DFT results

r2SCAN meta-GGA predicts that the (100) surface of SrZnSb2 (space group I4/mmm) (6.5 Å film) has an avg. NN distance rNN of 2.924 angstrom, a distance between the top and bottom atomic planes of the slab of 4.888 angstrom and a shortest interatomic distance of 2.595 angstrom.